Calculated properties

Q: What does GGA-PBE give for CaNH in P4/nmm?
A: The E_f is -0.66 eV atom⁻¹.

Task: estimate the r2SCAN+rVV10 result for Tl2InReO6 in Fm-3m, cubic.
Answer: net spin moment 0.00 Bohr magnetons per atom

Q: What does r2SCAN+rVV10 give for Mn2Ni3Ge in P63/mmc, hexagonal?
A: The net spin moment is 0.00 Bohr magnetons per atom.

Q: What does HSE give for Au3ScCl6 in C2/m, monoclinic?
A: The calculated minimum direct energy gap is 2.97 eV.

Q: What does r²SCAN give for SrAu2O2 in I41/amd, tetragonal?
A: The atomic volume is 17.5 Å³ per atom.

Task: estimate the PBE linear response result for SrMnSi in P4/nmm (transition: Néel).
Answer: Weiss constant θ from linear-response J_ij -1170 K, energy width of the spin-wave dispersion from a linear-response (LR) calculation 97 meV and magnon velocity from linear response 21.4 km s⁻¹

Task: estimate the r²SCAN result for Cs3MgH5 in I4/mcm, tetragonal.
Answer: net spin moment 0.00 Bohr magnetons per atom

Task: estimate the r2SCAN+rVV10 result for ThMnPO in P4/nmm (species: H2O).
Answer: energy release (−ΔE) on reactive uptake of H2O 3.17 eV per molecule and first-step H2O uptake by mass 1.1 %

Task: estimate the r²SCAN result for MnPtZn in P63/mmc, hexagonal.
Answer: E_f -0.53 eV atom⁻¹

Task: estimate the r²SCAN result for CsFeSiO4 in F-43m, cubic.
Answer: atomic volume 18.6 Å³ per atom

Q: What does r2SCAN+rVV10 with independent particles and HSE06's gap, where absorption reaches 1 per μm give for Cs2Pb2O3 in R-3m, rhombohedral (gap: HSE06, wavelength: 589, thickness: 500)?
A: The absorption onset (α = 1 μm⁻¹) is 2.00 eV.

Q: What does GGA-PBE give for BaFe2O3Se in P-31m, trigonal?
A: The net spin moment is 0.00 Bohr magnetons per atom.

Q: What does r²SCAN give for CsF2 in I4/mmm?
A: The E_f is -2.05 eV atom⁻¹.

Q: What does HSE give for CsAgTiO3 in C2/c?
A: The E_f is -2.05 eV atom⁻¹.

Task: estimate the r²SCAN result for TiNi2Si2 in I4/mmm.
Answer: highest magnetic moment on any atom 0.12 μB, magnetization 0.07 T, unsigned degree of spin polarisation at E_F 15 % and FM stabilisation energy against the most favourable competing order 0.8 meV per magnetic atom

Q: What does DD-r2SCANH with spin-orbit coupling give for CsSnI3 in Pnma?
A: The excess of the smallest direct bandgap over the fundamental bandgap at the DD-r2SCANH level is 0.00 eV.

Q: What does HSE give for Ti2Br3F3 in Amm2, orthorhombic?
A: The calculated E_g is 2.39 eV.

Q: What does r²SCAN give for Mn5P3N8 in P1?
A: The highest magnetic moment on any atom is 3.87 μB and the magnetization is 0.00 T.

Task: estimate the HSE result for Li5Tl3Br12 in P1.
Answer: calculated E_g 2.37 eV

Q: What does r2SCAN+D4 give for C2N4Se2 in C2/m?
A: The density ρ is 3.05 g/cm^3 and the formation energy with respect to competing phases is 512 meV per atom.

Q: What does GGA-PBE give for LaO2 in Pa-3, cubic?
A: The E_f is -2.50 eV atom⁻¹.

Q: What does HSE give for CaVSiO5 in Cc, monoclinic?
A: The calculated E_g is 2.71 eV.

Q: What does GGA-PBEsol give for Rb3Sc2CrO6 in R-3m, rhombohedral?
A: The density ρ is 4.97 g/cm^3.

Task: estimate the r2SCAN+rVV10 result for NaTlS3 in Cmc21 (no spin).
Answer: atomic volume 23.6 Å³ per atom

Q: What does AFQMC on the volume (against r2SCAN+rVV10) give for titanium oxyfluoride in P4/mbm, tetragonal?
A: The ΔV/V (AFQMC − DFT) is 0.8 %.

Q: What does r2SCANh give for 2H-copper aluminum oxide?
A: The E_f is -2.33 eV atom⁻¹.

Q: What does r2SCAN+U give for CsAgMnF7 in P21/m?
A: The E_f is -2.38 eV atom⁻¹.

Task: estimate the GGA-PBE result for Na4MnAsCl3 in P4/nmm, tetragonal.
Answer: net spin moment 0.00 Bohr magnetons per atom

Task: estimate the r2SCAN+rVV10 result for KHf3Te6 in R-3, rhombohedral (treated as non-magnetic).
Answer: atomic volume 35.8 Å³ per atom

Task: estimate the GGA-PBE result for niobium nitride in R-3m, rhombohedral.
Answer: density ρ 8.16 g/cm^3, formation energy with respect to competing phases 125 meV per atom, E_coh 7.16 eV atom⁻¹ and electronic density of states at the Fermi level N(E_F) 0.46 per eV per atom
Experiment gives NbN (NaCl type, Fm-3m) a cohesive energy of 7.405 eV per atom. Experiment gives NbN (fcc, Fm-3m) a density of 8.4 g/cm³ (298 K).

Q: What does r²SCAN give for Os4Al5 in I4/mmm, tetragonal?
A: The density ρ is 12.18 g/cm^3, the formation energy with respect to competing phases is 30 meV per atom, the E_coh is 6.10 eV atom⁻¹ and the electronic density of states at the Fermi level N(E_F) is 0.51 per eV per atom.

Task: estimate the r²SCAN result for ZrPtP in P-6m2.
Answer: atomic volume 17.0 Å³ per atom